orthorhombic UGe$_2$ (Cmmm), +4.5% biaxial strain in the (100) plane | PET-OMat-S (machine-learned potential) | volume: 21.4 Å^3/atom
hexagonal AlB$_2$ (P6/mmm), -2% uniaxial strain along [1-100] | LDA | volume: 8.2 Å^3/atom
trigonal Ti$_4$FeAl$_2$O (P-3m1) | r²SCAN (remark: doubtful) | volume: 14.1 Å^3/atom
Li2CdGeSe2Te2 (C2) | r²SCAN | volume: 28.2 Å^3/atom